Li₂MgCl₄ [Cmmm, no. 65]; a search for hops corrected in HSE06 (with a learned potential, which alone relaxed some or all structures); Em(V_Mg) along the lowest-barrier path (HSE06) 1.02 eV
Mg32TeSe25S6 [P-6m2], ion: Mg, by: vacancy, directions: 1; a search for hops corrected in HSE06 (with a learned potential, which alone relaxed some or all structures); Em(V_Mg) along the lowest-barrier path (HSE06) 0.15 eV